Calculated properties

RPBE//rev-vdW-DF2 gives the reaction (CH3)2NNH2* → N(CH3)2* + NH2* on Ir(111) precovered with 1.9 (MeCp) per nm² (1.61 nm² cell) (remark: any barrier to entering the layer is left out) an energy of the transition state relative to the gas-phase reactant of 0.62 eV. HSE06 ΔSCF on r2SCAN+rVV10 geometries predicts that a surface O atom (bonded to H and Zr, and to Si of the adsorbate; donating an H bond to Cl; 0.9 Å above the adsorbate-free surface's top heavy atom) beside intact adsorbed Si2Cl6 on OH-terminated m-ZrO2(-111) (4.5 bridging OH nm⁻²) (adsorbed at a surface density of 0.75 × 10¹⁴ per cm²) (remark: its lab check passed, but had no case like this; partly dissociated, with a bond stretched by over 18%; a bond of the surface opens) has a core-level O 1s binding energy (from the vacuum level of the adsorbate-free surface, calibrated to one measured line) of 536.92 eV and a core-level O 1s binding-energy shift (relative to the substrate's own line) of 2.29 eV. r2SCAN on HSE06 geometries gives Pt on Ge's site in diamond-cubic Ge (space group Fd-3m) (at the measured lattice, charge +1, spin 1/2, about C3v symmetry, nucleus: Ge with 4 Ge at 2.44 to 2.46 Å, 4.05 Å from the atom with the most spin, mean of 3 alike) (remark: sensitive to the k-mesh) a net spin on the atom (in its Voronoi cell) of 0.036 electrons. HSE06 predicts that aluminum-site titanium neighboring aluminum-site zinc (Ti_Al–Zn_Al) in wurtzite AlN (space group P6_3mc) (charge -1, spin 1/2, about Cs symmetry, nucleus: N with 2 Al at 1.84 Å, 1 Ti at 1.90 Å and 1 Zn at 2.05 Å, 1.9 Å from the atom with the most spin) has a net p spin on the atom (in its PAW sphere) of -0.016 electrons. r2SCAN gives the P-for-Mo substitution at the coincidence interface of TiN(001) on tetragonal MoSi2(110) (1.06 nm² of interface per solute atom, surface cell ratio 6:12, relative rotation 1.7°, residual TiN strain 2.7% / -3.8%) (remark: not checked against measurements; an idealized interface, with no sites tried inside the TiN) a free-surface segregation energy from a substitutional site in bulk MoSi2 (negative if bound) (solute on the TiN fracture surface) of -4.37 eV. HSE06 at r2SCAN's lattice predicts that nitrogen-site oxygen neighboring nitrogen-site oxygen (O_N–O_N) in cubic BN (charge state 0, Cs symmetry) has a mean distance from O to 3 B neighbours (for the defect's O with the shorter distance to its nearest B) of 1.477 Å and a mean distance from O to 3 B neighbours (for the defect's O with the longer distance to its nearest B) of 1.537 Å. PBEsol predicts that tin cluster (n = 2) on a bare GaAs(110) substrate (no reaction with the surface) (remark: the same calculation in r2SCAN+rVV10 missed its lab check) has an energy of the heaped or upright form less the flat-lying form of 1.46 eV. r2SCAN+rVV10 predicts that the reaction O-H* + O-SiH2I* → (O)2SiH2* + HI (later ligand exchange; following O-H* + SiH2I2 → O-SiH2I* + HI; the grafted Si is bonded to one O of the surface) on amorphous InGaZnO4 with 6.9 OH per nm² (1.16 nm² cell) (remark: one patch of a glass that a learned potential made; the saddle may be that of another motion) has a zero-point correction to the activation barrier (from an intermediate) of -0.12 eV. r2SCAN-D4/SMD//B3LYP-D4 gives the acid-assisted hydrolytic rupture of the Si–Cl bond in Si(SiH3)3–Cl (a cluster mimicking halogen-etched silicon) by the H3O⁺ ion in aqueous media (direct path (no adduct), 1 extra explicit water, 1 M etchant) (remark: this method missed its lab check; rough, as its top isn't a saddle; with so few waters the barrier may be far off) a Gibbs energy barrier at 25 °C (largest rise from the reactants or any minimum reached first) of 120.9 kJ/mol and a log10 of the Eyring rate per bond in s⁻¹ (25 °C, 1 mol/L of etchant) of -8.4. r2SCAN+rVV10//rev-vdW-DF2 gives the CH3CH2CH3* → CH3CHCH3* + H* step on the (001) face of Al/Cu-terminated η2-CuAl, indexed with b < c < a (remark: the same calculation in rev-vdW-DF2 missed its lab check) an activation barrier from the adsorbed reactant of 1.37 eV and an energy of the transition state relative to the gas-phase reactant of 1.04 eV. PBEsol predicts that iridium atoms randomly occupying molybdenum lattice sites in Mo (space group Im-3m) (defect-to-lattice-site ratio 12.0:100) has a density of states at the Fermi level of 0.78 states/(eV atom). r2SCAN+rVV10 on r2SCAN geometries predicts that Co_i in amorphous Y2Si2O7 (in charge state +1, E_F = (E_VBM + E_CBM)/2, averaged over the most favourable site per cell) (remark: not checked against measurements; a learned potential made the glass) has a solution energy (against bulk Co) of 1.46 eV and a solution energy (against a free Co atom) of -3.43 eV. PBEsol on r2SCAN+rVV10 geometries gives a shorted capacitor of wurtzite AlN (0001) on Pt(111) and under Ti-ended TiN(111) (8 cation planes thick, fcc Pt and rock-salt TiN strained to fit the film, abrupt single-domain model, polarized away from the top interface) (remark: not checked against measurements) an out-of-plane electric field in the film (negative if it opposes the polarization) of 6.6 MV/cm. HSE06 predicts that zinc-site silver neighboring an oxygen vacancy (Ag_Zn–V_O) in wurtzite ZnO (spin-polarized, total moment 0 μB at charge state +1 and 1 μB at charge state 0) (remark: one charge is never the lowest (negative U); such barriers missed their lab check, and real ones can be far lower) has a classical capture barrier from the configuration-coordinate curves (hole capture at charge 0) of 0.20 eV. r2SCAN + T-matrix and Boltzmann transport predicts that magnesium-site hafnium (Hf_Mg) in MgO (space group Fm-3m) (charge state +1, 1 unpaired electron, free-carrier scattering neglected) (remark: this method missed its lab check on dopants that give free carriers; the defect's scattering is probably a little low; leaves out scattering by the defect's spin or reorientation) has a threshold defect concentration (lowering the lattice thermal conductivity at 300 K by 10%) of 1.2e+19 cm⁻³ and a threshold defect concentration (lowering the lattice thermal conductivity at 300 K by 50%) of 1.9e+20 cm⁻³. PBEsol ΔSCF on r2SCAN+rVV10 geometries gives an N atom (bonded to 2 C and Zr) of intact adsorbed Zr(NMe2)4 on bare β-Si3N4(0001) (coverage 0.67 per nm²) (remark: not checked against measurements; the surface is metastable, as it has a lower form; partly dissociated, with a bond stretched by over 18%) a core-level N 1s binding-energy shift (relative to N bonded to 2 C and Zr in gaseous Zr(NMe2)4) of 0.58 eV. r2SCAN predicts that In migration by the vacancy mechanism in NbN (space group P-6m2) (on N's site, paired with a vacancy of N) (remark: not checked against measurements) has a solute-vacancy binding energy (positive if they attract) of 0.71 eV. optB88-vdW//rev-vdW-DF2 gives the reaction Ru(tmm)(CO)3* → Ru(tmm)(CO)2* + CO* on Ru(10-15) precovered with 2.4 tmm per nm² (1.69 nm² cell, tmm: trimethylenemethane) (remark: the same calculation in rev-vdW-DF2 missed its lab check on clean surfaces' barriers; a ligand is bound by another atom than usual) an activation barrier from the adsorbed reactant of 0.00 eV. HSE06 on r2SCAN geometries gives InN:Sn (P6₃mc) with [Sn] = 8.9×10²⁰ cm⁻³ (2.78% of In sites) (periodic dopants in charge state q = 0, undoped lattice parameters from r2SCAN, w/o SOC) (remark: this method missed its lab check) a Fermi level above the valence band edge of 2.143 eV, a rise of the absorption edge of 1.653 eV, an optical effective mass of the electrons of 0.380 m_e and a unscreened plasma energy of 1.80 eV. PBE0-D3(BJ)/SMD//B3LYP-D4 gives the Zn-O bond-breaking reaction between HCl and Zn(OH)(H2O)2-OZn(OH)(H2O)2 in water (model cluster for oxides of In, Ga, Zn or Sn, including IGZO and ITO) (route starting with metal binding of the new group, in 1 M pre-associated etchant with 3 extra explicit solvent waters) (remark: this method missed its lab check; the change with temperature is unreliable; the metal has fewer neighbors than in many solids, so may react far more easily than its film; the metal may hold too few waters; ωB97M-V's barriers on metals are below measured ones; forms with a further bridge, which can be much lower, were left out) a log10 of the Eyring rate per bond in s⁻¹ (80 °C, 1 mol/L of preassociated etchant) of 6.7. LAK on r2SCAN geometries gives an O atom (bonded to 1 In and 2 Ga; to 2 In and 2 Ga without the defect; 2.35 Å from the defect) at an O vacancy (charge +2; the missing O was bonded to 1 In and 2 Ga; nearest metals In at 1.9 Å, Ga at 2.5 Å, Ga at 2.6 Å, Ga at 3.0 Å and Ga at 3.3 Å) in amorphous indium gallium zinc oxide with an atomic ratio of In:Ga:Zn = 2:3:1 (remark: such values missed their lab check; a learned potential made the glass) a quadrupole coupling C_Q of ¹⁷O of 4.78 MHz. rev-vdW-DF2 gives the SiHCl2 adsorbate on the silicon-terminated (10-12) face of TaSi2 already covered by 11.8 additional silicon atoms per square nanometer (1.53 nm² surface supercell) a net Bader charge on the adsorbate of -0.13 e, a work function change on adsorption of -0.02 eV and a highest harmonic wavenumber of the adsorbate of 2165 cm-1. r2SCAN predicts that Ta_i in amorphous Si2N2O (net charge +2, mean of per-cell minimum-energy sites) (remark: a learned potential made the glass; the guest binds to a flaw of the glass in some cells) has a Bader charge of Ta of 1.97 e and a net spin moment of 1 μB. all-electron r2SCAN ΔSCF on r2SCAN+rVV10 geometries predicts that a C atom (bonded to 2 H, N and C) of gaseous ethylmethylamine (HNEtMe) (isolated-molecule calculation) has a core-level C 1s binding-energy shift (relative to C bonded to 4 H in gaseous CH4) of 0.46 eV. binary-encounter-Bethe (BEB) theory on G0W0 levels//ωB97X-D3(BJ) gives gaseous Hf(NEt2)2 (name: bis(diethylamido)hafnium) (remark: not checked against measurements) a peak total electron-impact ionization cross section of 35.7 Å² and an electron energy at the peak of the ionization cross section of 68 eV. RPBE//r2SCAN+rVV10 predicts that the etch step (*C)2(*CH)CH + H2O2(g) → (*C)2CH(OH) + *CH(OH) (H2O2 breaking the C-C dimer bond) on H-terminated diamond(100)-(2×1) with one H per dimer atom (surface unit cell of 1.01 nm²) (remark: not checked against measurements) has a reaction energy (from the separated reactants to the product) of 0.96 eV and a reaction energy (from the separated reactants to the product, at the best site found) of 0.63 eV. HISS gives a Si vacancy near the Si4O5N2/Si(001) interface (1.0 Å into the Si from interface 1, at a site bonded to 1 O + 3 Si) (remark: one site in one model; one charge is only metastable; a nearby site is lower; a lower state of another sort isn't counted; not converged with the cell's size; the same calculation in HSE06 missed its lab check) a transition level above valence band of Si (-1/-2) of 1.92 eV. r2SCAN on HSE06 geometries gives lanthanum-site cobalt (Co_La) in A-type La2O3 (charge +1, spin 5/2, about C3v symmetry, nucleus: La with 7 O at 2.32 to 2.72 Å, 3.35 Å from the atom with the most spin, mean of 3 alike) (remark: hardly checked against measurements for such a metal; the isotropic part lacks core polarization) an isotropic ¹³⁹La hyperfine coupling a of 8.21 MHz and an axial ¹³⁹La hyperfine coupling b (A∥ = a + 2b) of 2.28 MHz. r2SCAN+rVV10 predicts that one HF molecule in borosilicate glass with a 4:15 molar ratio of boron to silicon (model composition Si30B8O72) (site of lowest insertion energy in one supercell, nearest atom of the unperturbed glass 2.69 Å from its center, tightest contact H–O 1.75 Å, thermal motion neglected) (remark: the glass is a bond-switching model) has a harmonic wavenumber of the guest with the glass held still (highest mode) of 3630 cm-1, a harmonic wavenumber of the guest with the glass held still (2nd highest mode) of 680 cm-1, a harmonic wavenumber of the guest with the glass held still (3rd highest mode) of 610 cm-1, a harmonic wavenumber of the guest with the glass held still (4th highest mode) of 160 cm-1, a harmonic wavenumber of the guest with the glass held still (5th highest mode) of 90 cm-1 and a harmonic wavenumber of the guest with the glass held still (6th highest mode) of 80 cm-1. r2SCAN+rVV10 gives perovskite SrZrO3 with 1 Mg and 2 Nb both substituting for Zr per 8 formula units (lowest-energy config. found, stress = 0, SG P-1, pseudocubic a ≤ b ≤ c) (remark: not checked against measurements) a lattice constant a of 4.055 Å, a lattice constant b of 4.058 Å, a lattice constant c of 4.064 Å, a volume per formula unit of 66.87 Å³, a mean bond angle at the anions that join octahedra of 158.6 degrees and a largest deviation of a cell angle from 90° of 0.1 degrees. BEEF-vdW on rev-vdW-DF2 geometries predicts that an ordered monolayer of the phosphonic acid C6H6F9O3P (R-PO(OH)2 → RPO3H* + H*, R = 1H,1H,2H,2H-perfluorohexyl, H* on a surface anion) on uncovered (110) surface of TiO2 with the rutile structure (2.61 molecules per square nanometre, with 1 in the computational cell) (remark: not checked against measurements; sensitive to the slab's thickness) has a reaction energy per molecule (from the uncoated surface and the gas, negative if favourable) of -2.31 eV. HSE06 on r2SCAN geometries gives an O atom (bonded to 2 Ga and 2 Zn at 1.90 to 2.11 Å) in amorphous Ga-Zn oxide (Ga:Zn = 5:1) (defect-free, quenched sample 8) (remark: such values missed their lab check; a learned potential made the glass) a quadrupole coupling C_Q of ¹⁷O of 2.59 MHz.